{"compound": "ordered PtTe0.5S0.5Se", "system": "2D sheet", "method": "HSE06", "remark": "doubtful: it includes the strain energy of another functional's geometry", "ΔE_mix vs. isostructural 2D PtSSe and 2D PtTeSe [meV/atom]": -4.022}